Simulation summary

formula & space group & case & theory & remark & formation energy from the elements [eV per atom] & experiment \\
\hline
RhLaPF & No. 129 & - & DFT-LDA & doubtful: it includes the strain energy of another functional's geometry & -2.27 & - \\
Si8C6SnGe & Pm & - & DFT-LDA & doubtful: it includes the strain energy of another functional's geometry & 0.21 & - \\
CoSc₂SiGe & No. 12 & - & HSE06 hybrid DFT & doubtful: it includes the strain energy of another functional's geometry & -0.79 & - \\
InAl2PSb2 & P3m1 & - & PET-MAD-S 1.6 (machine-learned potential) & - & -0.26 & - \\
Cd₃BeMg₂Te₆ & No. 156 & - & PET-OMat-S (machine-learned potential) & - & -0.53 & - \\
Al₆NiTi & No. 12 & - & rVV10 & doubtful: it includes the strain energy of another functional's geometry & -0.28 & - \\
CaCs₂Cl₂IBr & No. 63 & - & AM05 & doubtful: it includes the strain energy of another functional's geometry & -2.31 & - \\
Cd5HgS3Te2Se & Cm & - & GGA-PBEsol & - & -0.45 & - \\
ZrVMoGa4 & I-4m2 & - & PET-OMat-S (machine-learned potential) & - & -0.35 & - \\
Co₄CaAs₂ & No. 136 & - & MACE-MPA-0 (machine-learned potential) & - & -0.39 & - \\
CuAg3O4 & Fmmm & - & r2SCAN meta-GGA & - & -0.31 & - \\
Al₂Zn₂Pd₃ & No. 166 & - & GGA-PBEsol & - & -0.64 & - \\
CoMn₂Fe₆ & No. 148 & - & PET-OMat-S (machine-learned potential) & - & 0.04 & - \\
SnRuLa₃ & No. 11 & - & r2SCAN meta-GGA & doubtful: it includes the strain energy of another functional's geometry & -0.57 & - \\
PbSrSe₂ & No. 166 & - & GGA-PBEsol & - & -1.29 & - \\
PdCo₂Si₂ & No. 127 & - & GGA-PBEsol & - & -0.62 & - \\
InP & No. 136 & - & vdW-DF-cx & doubtful: it includes the strain energy of another functional's geometry & -0.10 & InP (F-43m): formation enthalpy -88.7 kJ/mol (298 K) \\
ZnAuLaAs₂ & No. 156 & - & vdW-DF3-opt1 & doubtful: it includes the strain energy of another functional's geometry & -0.67 & - \\
ordered Cd₀.₈Zn₀.₂S & No. 44 & - & SG4 & doubtful: it includes the strain energy of another functional's geometry & -0.58 & - \\
Ga₃CoHf₃ & No. 12 & - & r2SCAN+rVV10 & - & -0.54 & - \\
PbO₂ & No. 62 & - & WC & - & -0.79 & PbO2 (plattnerite, P42/mnm): formation enthalpy -277.4 kJ/mol (298.15 K) \\
Sb₃As & No. 166 & - & SCAN & - & 0.03 & - \\
Hg₃CdBeS₅ & No. 1 & - & GGA-PBEsol & - & -0.43 & - \\
Cu₂AgMg & No. 119 & - & HSE06 hybrid DFT & doubtful: it includes the strain energy of another functional's geometry & -0.06 & - \\
SnTa & No. 198 & - & DFT-LDA & doubtful: it includes the strain energy of another functional's geometry & -0.01 & - \\
K2LaO6I & Fm-3m & - & HSE06 hybrid DFT & - & -1.71 & - \\
TaHfGe & No. 62 & - & GGA-PBEsol & - & -0.63 & - \\
GaLa₂Te & No. 63 & - & r2SCAN meta-GGA & - & -1.25 & - \\
ordered Hf₁.₅Zr₀.₅MoSi₂ & No. 38 & - & r2SCAN meta-GGA & - & -0.82 & - \\
YCoSi & P4/nmm & - & BEEF-vdW & doubtful: it includes the strain energy of another functional's geometry & -0.72 & - \\
Nb₃Te₂ & No. 139 & nanosheet, 1-layer-thick film & vdW-DF3-opt2 & doubtful: it includes the strain energy of another functional's geometry & -0.27 & - \\
AlScY₂O₆ & No. 148 & - & r2SCAN meta-GGA & - & -3.74 & - \\